formula	symmetry	functional	formation energy [eV per atom]
YAgAu₂	No. 139	HSE	-0.61